DFT results

The complex formed by In on the Ga site and a F interstitial in wurtzite gallium mononitride (#186) (charge 0, spin 1/2, about C1 symmetry, nucleus: Ga with 4 N at 1.93 to 1.99 Å and 1 F at 2.01 Å, 1.99 Å from the atom with the most spin) was studied in HSE06 (remark: this charge is never the stable one; the isotropic part lacks core polarization), where its A_iso(⁶⁹Ga) equals -58.3 MHz and its dipolar hyperfine coupling T(⁶⁹Ga) (A∥ = A_iso + 2T) equals -1.45 MHz.